DFT results

grain boundary diffusion of Hf along the Σ5 (310)[001] symmetric tilt grain boundary in fcc Rh was studied in DFT-PBEsol (remark: the same calculation in r2SCAN missed its lab check; may depend on the cell's width), where its migration barrier of the Hf interstitial or interstitialcy (along [1-30]) equals 1.73 eV.